Relaxed structures from a DFT study of the In vacancy at the P core of the 30° Shockley partial in InP (F-43m)

They can include metastable forms and reference structures, such as a clean host or a free molecule. Learned potentials proposed many of the starting structures, and made any amorphous part.

The defect in the dipole's cell (In287P288, charge -3), relaxed in r2SCAN:
575
Lattice="22.3452 -20.4671 0.9988 21.172 20.4671 -0.9253 0 0 16.707" pbc="T T T"
P 13.016 9.805 -0.402
In 27.549 7.222 -0.256
P 27.515 9.773 -0.259
In 15.44 10.638 -0.274
In 29.907 10.659 -0.346
P 17.893 6.386 -0.226
P 25.143 6.371 -0.195
In 20.308 7.227 -0.191
P 20.288 9.782 -0.206
In 22.702 10.637 -0.203
P 15.475 13.201 -0.247
P 22.712 13.189 -0.163
In 17.901 14.048 -0.171
In 25.122 14.066 -0.206
In 25.213 3.817 -0.134
P 17.977 16.604 -0.077
P 25.164 16.605 -0.119
In 20.409 17.473 -0.06
In 15.803 0.438 0.027
In 22.927 0.41 0.025
P 13.477 -0.47 0.11
In 27.994 -2.983 0.237
In 13.496 -3.011 0.287
P 30.53 -7.228 0.396
P 11.176 -4.012 0.443
P 32.977 -3.74 0.371
In 11.155 -6.514 0.467
In 32.95 -6.323 0.486
P 6.547 -0.315 0.538
P 8.73 -7.279 0.607
In 6.355 -2.828 0.704
In 35.422 -2.927 0.85
In 4.227 0.394 1.011
P 42.978 -0.437 1.094
In 40.589 0.422 1.167
P 35.624 -0.394 1.281
P 4.463 2.979 1.275
In 6.939 3.844 1.256
In 35.933 3.887 1.518
P 6.928 6.412 1.452
P 9.943 -0.609 1.576
P 35.973 6.438 1.556
In 9.363 7.208 1.617
P 11.881 2.935 1.702
P 33.525 3.125 1.689
In 31.147 7.291 1.7
P 31.129 9.833 1.724
In 11.797 10.676 1.667
In 14.272 3.818 1.847
P 14.247 6.385 1.767
P 28.763 6.384 1.826
P 16.658 9.788 1.826
In 26.315 10.639 1.835
In 28.825 3.825 1.888
P 21.524 6.375 1.905
In 16.663 7.226 1.854
In 23.935 7.226 1.893
P 23.907 9.78 1.882
In 19.077 10.635 1.881
P 19.099 13.193 1.921
P 26.31 13.187 1.869
In 21.518 14.052 1.932
P 31.264 -0.454 1.979
P 19.176 2.974 1.954
P 26.426 2.967 1.958
In 21.586 3.819 1.97
P 21.578 16.605 2.028
In 24 17.477 1.983
P 24.169 -0.445 2.111
In 12.193 0.411 2.115
In 19.323 0.422 2.133
In 26.57 0.412 2.073
P 16.927 -0.425 2.177
P 19.543 -17.483 2.301
In 21.962 -16.632 2.252
P 22.019 -14.067 2.342
In 24.447 -13.231 2.347
In 21.992 -6.398 2.344
P 21.922 -3.841 2.264
In 17.077 -2.977 2.295
In 24.335 -2.997 2.273
In 33.512 0.658 2.332
In 17.207 -13.193 2.399
P 24.451 -10.663 2.38
P 17.202 -10.638 2.425
In 19.613 -9.797 2.379
In 26.874 -9.819 2.425
P 26.856 -7.253 2.391
P 19.58 -7.24 2.358
In 14.739 -6.393 2.442
P 14.688 -3.843 2.393
P 29.231 -3.84 2.36
In 9.942 -3.044 2.443
In 31.653 -2.953 2.396
In 29.279 -6.4 2.465
P 31.732 -10.673 2.571
In 12.37 -9.801 2.558
P 12.344 -7.256 2.588
P 34.168 -7.212 2.603
In 7.748 0.422 2.637
In 7.531 -6.391 2.693
P 7.54 -3.854 2.728
In 36.603 -6.396 2.829
P 36.665 -3.836 2.921
In 39.117 -3.006 3.017
P 2.992 -0.437 3.094
P 39.377 -0.456 3.236
In 0.616 0.431 3.156
In 36.988 0.375 3.35
P 8.123 2.911 3.392
P 37.105 2.961 3.572
In 10.564 3.694 3.731
P 10.582 6.299 3.731
In 34.777 7.274 3.662
In 32.383 3.985 3.805
P 32.347 6.512 3.791
In 12.989 7.203 3.834
P 13.007 9.785 3.776
In 29.925 10.672 3.821
In 27.556 7.24 3.915
P 27.525 9.792 3.915
In 15.429 10.635 3.903
P 15.459 13.201 3.931
P 15.521 2.971 3.972
P 30.037 2.966 3.964
In 17.94 3.812 4.029
In 25.213 3.822 4.038
P 17.888 6.373 3.954
P 25.151 6.377 3.978
In 20.304 7.222 3.988
P 20.29 9.78 3.971
In 22.704 10.639 3.974
P 22.722 13.195 4.012
In 17.886 14.044 4.01
In 25.135 14.065 3.971
In 30.121 0.386 4.107
P 22.811 2.968 4.065
P 17.95 16.601 4.113
P 25.2 16.618 4.053
In 20.378 17.468 4.122
P 27.73 -0.454 4.199
P 20.572 -0.44 4.208
In 15.634 0.422 4.231
In 22.964 0.415 4.191
P 23.149 -17.475 4.344
In 25.591 -16.633 4.332
In 20.708 -2.993 4.348
In 18.33 -16.631 4.397
In 20.81 -13.217 4.434
P 23.207 -7.25 4.441
In 18.37 -6.394 4.45
P 25.56 -3.85 4.382
P 18.307 -3.84 4.376
In 27.98 -2.997 4.423
P 13.203 -0.431 4.351
P 18.395 -14.066 4.475
P 25.639 -14.063 4.451
In 28.064 -13.209 4.521
P 20.816 -10.653 4.467
P 28.092 -10.639 4.535
In 16.001 -9.796 4.525
In 23.235 -9.812 4.465
P 15.969 -7.246 4.513
In 25.627 -6.409 4.469
P 32.992 -3.726 4.546
In 13.455 -2.979 4.463
P 13.599 -10.652 4.613
In 30.522 -9.797 4.638
P 30.534 -7.219 4.575
In 11.106 -6.342 4.654
In 32.955 -6.313 4.662
P 11.041 -3.762 4.657
P 8.726 -7.249 4.773
In 6.448 -2.969 4.869
P 6.748 -0.415 4.937
In 35.463 -2.968 5.021
In 4.31 0.41 5.136
In 33.597 0.652 5.132
P 42.889 -0.44 5.287
In 40.505 0.426 5.373
P 4.451 2.974 5.429
P 35.845 -0.468 5.485
In 6.9 3.797 5.464
P 6.933 6.372 5.605
In 35.96 3.896 5.678
P 35.981 6.446 5.74
In 9.365 7.19 5.789
In 11.793 10.668 5.842
P 11.834 2.884 5.928
P 33.569 3.104 5.862
P 14.226 6.356 5.948
In 31.141 7.299 5.896
P 31.128 9.838 5.901
In 14.256 3.784 6.036
In 28.813 3.83 6.03
P 28.758 6.388 5.998
In 16.648 7.211 6.028
P 16.649 9.775 5.999
In 26.313 10.627 6.013
P 19.186 2.973 6.131
P 26.416 2.967 6.131
In 21.594 3.818 6.146
P 21.526 6.373 6.081
In 23.937 7.222 6.067
P 23.904 9.775 6.059
In 19.07 10.626 6.056
P 19.098 13.184 6.092
P 26.301 13.175 6.054
In 21.516 14.047 6.105
P 31.47 -0.382 6.182
P 21.579 16.603 6.191
In 23.998 17.48 6.152
P 16.955 -0.436 6.281
P 24.142 -0.45 6.304
In 19.347 0.42 6.27
In 26.532 0.413 6.273
In 21.942 -16.625 6.434
P 19.522 -17.48 6.479
P 22.007 -14.062 6.522
In 24.43 -13.215 6.533
P 19.577 -7.239 6.545
In 21.99 -6.401 6.527
P 14.698 -3.855 6.525
P 21.918 -3.844 6.452
P 29.258 -3.815 6.534
In 17.087 -2.988 6.453
In 24.33 -3.001 6.457
In 17.214 -13.19 6.577
P 17.203 -10.635 6.612
P 24.449 -10.649 6.561
In 19.614 -9.796 6.562
In 26.873 -9.802 6.615
P 26.865 -7.237 6.573
In 14.749 -6.406 6.6
In 29.29 -6.381 6.643
In 31.682 -2.908 6.573
In 12.09 0.395 6.556
P 31.729 -10.691 6.743
In 12.374 -9.818 6.696
P 12.353 -7.274 6.684
P 34.162 -7.22 6.78
In 7.531 -6.439 6.889
In 9.923 -3.101 6.894
In 36.597 -6.404 7.019
P 7.522 -3.901 6.967
P 36.65 -3.844 7.129
In 39.094 -2.993 7.209
P 3.007 -0.428 7.195
In 7.678 0.443 7.184
In 0.62 0.428 7.281
P 39.319 -0.44 7.466
In 36.93 0.453 7.608
P 8.086 2.961 7.602
P 9.926 -0.636 7.723
P 37.107 3.01 7.763
In 34.763 7.286 7.84
P 10.572 6.313 7.915
In 10.553 3.722 7.955
In 32.367 3.904 7.953
P 32.354 6.457 7.959
In 12.987 7.205 8.016
P 13.004 9.785 7.952
In 29.91 10.644 8.003
P 15.546 2.973 8.149
P 30 2.999 8.129
P 17.89 6.384 8.129
In 27.549 7.219 8.096
P 20.285 9.779 8.148
P 27.514 9.77 8.094
In 15.431 10.626 8.081
P 15.468 13.19 8.107
In 30.175 0.451 8.212
P 22.808 2.963 8.247
In 17.954 3.83 8.202
In 25.213 3.815 8.219
P 25.142 6.369 8.158
In 20.307 7.224 8.163
In 22.699 10.63 8.152
P 22.702 13.183 8.191
In 17.895 14.042 8.184
In 25.112 14.042 8.155
P 25.132 16.589 8.237
P 27.781 -0.437 8.345
P 17.971 16.6 8.277
In 20.402 17.471 8.3
P 20.525 -0.435 8.398
In 15.839 0.435 8.392
In 22.928 0.409 8.38
P 23.148 -17.48 8.511
In 25.585 -16.636 8.521
In 20.689 -2.989 8.527
P 13.506 -0.481 8.496
In 18.344 -16.622 8.589
P 25.639 -14.07 8.618
In 20.813 -13.214 8.621
P 20.821 -10.651 8.647
P 23.214 -7.248 8.62
In 18.354 -6.389 8.631
P 18.283 -3.832 8.562
P 25.572 -3.843 8.559
In 13.535 -3.033 8.642
In 27.992 -2.983 8.592
P 18.399 -14.059 8.658
In 28.074 -13.245 8.695
P 28.094 -10.668 8.707
In 15.983 -9.79 8.705
In 23.239 -9.81 8.65
P 15.946 -7.234 8.699
In 25.633 -6.402 8.65
P 32.976 -3.743 8.725
P 13.571 -10.626 8.797
In 30.519 -9.814 8.814
P 30.529 -7.233 8.751
In 11.174 -6.561 8.829
In 32.949 -6.326 8.841
P 11.218 -4.052 8.832
P 8.737 -7.291 8.956
In 6.356 -3.005 9.074
In 35.421 -2.929 9.205
P 6.404 -0.45 9.176
In 4.072 0.437 9.37
P 42.978 -0.44 9.467
In 40.587 0.42 9.529
P 35.623 -0.395 9.635
P 4.422 2.981 9.62
In 6.887 3.79 9.723
P 6.926 6.364 9.8
In 35.932 3.887 9.874
P 35.971 6.439 9.912
P 9.938 -0.636 9.968
P 33.525 3.126 10.043
In 9.361 7.183 9.989
In 11.791 10.663 10.024
P 11.877 2.91 10.087
P 14.236 6.375 10.124
In 31.147 7.29 10.054
P 31.129 9.832 10.08
In 14.277 3.81 10.208
In 28.825 3.825 10.242
P 28.763 6.384 10.18
In 16.656 7.22 10.209
In 23.933 7.221 10.247
P 16.652 9.781 10.18
P 23.904 9.774 10.236
In 19.072 10.631 10.236
In 26.313 10.629 10.191
P 26.307 13.175 10.226
P 31.264 -0.456 10.332
P 19.175 2.973 10.312
P 26.426 2.967 10.312
In 21.586 3.817 10.325
P 21.522 6.372 10.258
P 19.096 13.189 10.274
In 21.515 14.048 10.292
In 26.569 0.412 10.427
P 21.576 16.602 10.381
In 23.997 17.479 10.364
P 16.927 -0.424 10.55
P 24.169 -0.445 10.466
In 12.208 0.386 10.509
In 19.325 0.421 10.492
In 21.963 -16.633 10.623
P 21.921 -3.841 10.621
In 24.334 -2.997 10.629
P 19.544 -17.484 10.659
P 22.017 -14.069 10.701
In 24.444 -13.235 10.722
P 24.451 -10.667 10.74
In 19.611 -9.797 10.736
P 26.857 -7.262 10.749
P 19.578 -7.24 10.715
In 21.991 -6.399 10.7
P 29.23 -3.842 10.713
In 17.079 -2.977 10.655
In 31.651 -2.955 10.749
In 33.511 0.658 10.686
In 17.206 -13.193 10.755
P 17.2 -10.638 10.782
In 26.876 -9.83 10.793
In 14.737 -6.393 10.801
In 29.277 -6.403 10.819
P 14.69 -3.84 10.767
In 9.955 -3.095 10.822
P 31.727 -10.696 10.923
In 12.37 -9.805 10.919
P 12.344 -7.26 10.964
P 34.164 -7.223 10.957
In 7.538 -6.433 11.057
P 7.557 -3.904 11.104
In 36.599 -6.403 11.184
In 7.735 0.327 11.232
P 36.663 -3.841 11.275
In 39.115 -3.01 11.374
P 3.021 -0.441 11.504
In 0.638 0.42 11.531
P 39.376 -0.46 11.596
In 36.988 0.373 11.706
P 8.125 2.867 11.781
P 37.105 2.959 11.926
In 34.775 7.274 12.018
In 10.567 3.678 12.138
P 10.577 6.287 12.095
P 32.345 6.513 12.147
P 13.004 9.779 12.13
In 32.382 3.986 12.159
In 12.983 7.196 12.198
In 29.925 10.672 12.181
P 15.51 2.971 12.335
P 30.036 2.966 12.317
P 17.884 6.37 12.307
P 25.151 6.376 12.333
In 20.3 7.218 12.341
In 27.556 7.239 12.27
P 20.287 9.776 12.324
P 27.525 9.79 12.271
In 15.426 10.631 12.259
In 22.701 10.634 12.329
P 15.458 13.197 12.284
In 25.134 14.061 12.334
P 22.811 2.967 12.42
In 17.93 3.809 12.385
In 25.212 3.821 12.393
P 22.72 13.187 12.366
In 17.886 14.041 12.366
P 25.205 16.602 12.409
In 22.964 0.415 12.545
In 30.121 0.386 12.46
P 17.953 16.598 12.467
In 20.383 17.465 12.482
P 27.729 -0.454 12.552
P 20.572 -0.44 12.565
In 15.604 0.421 12.599
P 23.162 -17.483 12.704
In 25.611 -16.657 12.75
P 25.56 -3.851 12.736
P 18.305 -3.839 12.737
In 20.705 -2.992 12.704
In 18.331 -16.633 12.755
P 18.395 -14.067 12.83
P 25.649 -14.084 12.811
In 20.81 -13.218 12.794
P 20.815 -10.654 12.822
In 23.235 -9.814 12.823
P 23.207 -7.252 12.796
In 18.367 -6.392 12.805
In 25.627 -6.41 12.823
In 13.427 -2.96 12.826
In 27.98 -2.998 12.776
P 13.173 -0.412 12.755
In 28.088 -13.263 12.91
P 28.099 -10.679 12.89
In 15.998 -9.793 12.881
P 15.966 -7.243 12.872
P 30.532 -7.228 12.925
P 32.991 -3.73 12.898
P 13.598 -10.652 12.974
In 30.519 -9.808 12.993
In 11.093 -6.316 13.025
In 32.952 -6.317 13.015
P 8.726 -7.255 13.145
P 11.018 -3.74 13.055
In 6.442 -2.921 13.219
In 35.461 -2.971 13.375
P 6.916 -0.464 13.492
In 4.496 0.352 13.541
In 33.596 0.652 13.485
P 42.898 -0.445 13.651
In 40.515 0.425 13.728
P 35.842 -0.471 13.839
P 4.51 2.937 13.801
In 7.004 3.656 14.006
In 35.958 3.895 14.032
P 6.956 6.293 13.978
P 35.98 6.445 14.094
P 33.568 3.104 14.216
In 9.356 7.187 14.158
In 11.792 10.669 14.197
P 11.809 2.868 14.31
P 14.226 6.35 14.304
In 31.14 7.302 14.253
P 31.126 9.841 14.262
In 14.213 3.77 14.394
In 28.813 3.831 14.384
P 21.525 6.373 14.434
P 28.757 6.388 14.353
In 16.644 7.208 14.381
In 23.935 7.222 14.421
P 16.651 9.774 14.353
P 23.905 9.774 14.413
In 19.071 10.626 14.41
In 26.312 10.632 14.368
P 19.101 13.184 14.446
P 26.307 13.174 14.41
P 31.469 -0.383 14.535
P 19.182 2.973 14.484
P 26.416 2.967 14.485
In 21.591 3.817 14.5
In 21.52 14.049 14.46
P 21.591 16.602 14.545
In 24.014 17.492 14.509
P 16.948 -0.434 14.635
In 19.338 0.421 14.623
In 26.533 0.413 14.627
P 24.143 -0.449 14.658
P 19.528 -17.482 14.833
In 21.952 -16.632 14.795
P 21.918 -3.843 14.806
In 17.07 -2.985 14.808
In 24.33 -3 14.809
P 22.014 -14.066 14.875
In 17.213 -13.189 14.931
In 24.442 -13.228 14.895
P 24.454 -10.659 14.912
In 19.613 -9.795 14.915
P 19.577 -7.238 14.898
P 26.866 -7.244 14.921
In 21.99 -6.4 14.88
P 14.682 -3.844 14.883
P 29.258 -3.818 14.886
In 31.682 -2.909 14.925
P 17.203 -10.635 14.965
In 26.878 -9.812 14.96
P 12.346 -7.264 15.044
In 14.739 -6.392 14.955
In 29.291 -6.384 14.994
In 11.864 0.324 14.957
P 31.73 -10.691 15.094
In 12.369 -9.806 15.053
P 34.163 -7.218 15.132
In 7.528 -6.394 15.252
P 7.503 -3.884 15.331
In 9.855 -2.9 15.272
In 36.598 -6.402 15.372
P 36.652 -3.843 15.482
In 39.096 -2.993 15.561
P 3.048 -0.428 15.551
In 0.67 0.423 15.63
P 39.318 -0.441 15.816
P 9.599 -0.45 16.049
In 36.93 0.453 15.959
P 8.152 2.718 16.075
P 37.107 3.009 16.115
In 34.763 7.287 16.193
In 10.448 3.761 16.29
In 32.367 3.904 16.307
P 10.598 6.353 16.269
P 32.354 6.456 16.313
In 12.999 7.228 16.366
P 15.54 2.978 16.498
P 30 2.999 16.482
In 30.176 0.451 16.565
P 22.808 2.964 16.6
In 17.945 3.83 16.553
P 20.524 -0.434 16.748
P 27.781 -0.437 16.699
P 23.166 -17.482 16.864
In 25.622 -16.673 16.88
In 18.344 -16.622 16.938
P 18.281 -3.832 16.91
P 25.573 -3.843 16.91
In 20.687 -2.988 16.879
P 18.4 -14.06 17.009
P 25.655 -14.09 16.969
In 20.815 -13.214 16.97
In 28.09 -13.248 17.03
P 20.823 -10.652 16.998
In 23.241 -9.81 16.997
P 15.946 -7.233 17.048
P 23.215 -7.248 16.971
In 18.353 -6.387 16.982
In 25.634 -6.402 16.997
P 28.097 -10.667 17.053
P 13.572 -10.625 17.148
In 15.982 -9.788 17.057
In 30.52 -9.809 17.163
